## one Ta atom on free-standing pristine monolayer 1H-MoS2, at 2% biaxial tension
rev-vdW-DF2 on r²SCAN+rVV10 geometries results
remark: not checked against measurements; a trap on the path costs more to leave
barrier to pass through the sheet from where it lands: 0.64 eV

## one Hf atom on free-standing monolayer 1H-MoTe2 with one Mo vacancy
r²SCAN+rVV10 results
remark: not checked against measurements; the atom falls into the opening, which then holds it; leaving the opening costs more
barrier to pass through the sheet from where it lands: 0.00 eV

## one oxygen atom on suspended defect-free monolayer 1H-WSe2
HSE06-D3(BJ) on r²SCAN+rVV10 geometries results
remark: r2SCAN+rVV10 missed the one such barrier measured; a lower site may be missing; a trap on the path costs more to leave; the highest hop lies on one face, not in the crossing; partly strain, at r2SCAN+rVV10's lattice constant
barrier to pass through the sheet from where it lands: 1.76 eV